ordered In0.5Ga0.5BSb2 in Amm2, #38 was studied in LDA, where its minimum optical phonon frequency ω_min at the Γ point (imaginary modes negative) equals 27.60 cm^-1.

Within PBEsol, BaIr2Ni in R3m, #160 is found to have a minimum optical phonon frequency ω_min at the Γ point (imaginary modes negative) of 45.35 cm^-1.

Within PBEsol, zinc-blende cadmium selenide (-3% biaxial strain in the (110) plane, other dimensions held) is found to have a minimum optical phonon frequency ω_min at the Γ point (imaginary modes negative) of 183.8 cm^-1.

NbWSe4 in P2/m, #10 (on the lattice of NbWS4) was studied in rVV10, where its minimum optical phonon frequency ω_min at the Γ point (imaginary modes negative) equals -33.05 cm^-1.